DFT results

O vacancy with 2 N in place of 2 O beside it near the interface of amorphous HfO2 on monolayer WS2, 1.1 Å deep in a-HfO$_{2}$, measured from interface 1 by HSE06+D3(BJ) (remark: one site in one model; involves a charge at which two N have bonded as N2 or its anion; the defect moves or rebonds away from this site; includes a wider rearrangement of the stack; this method missed its lab check) -> trap level E$_{t}$(+6/+5) measured from E$_{V}$ of the WS$_{2}$ monolayer 1.13 eV, trap level E$_{t}$(+5/0) measured from E$_{V}$ of the WS$_{2}$ monolayer 1.40 eV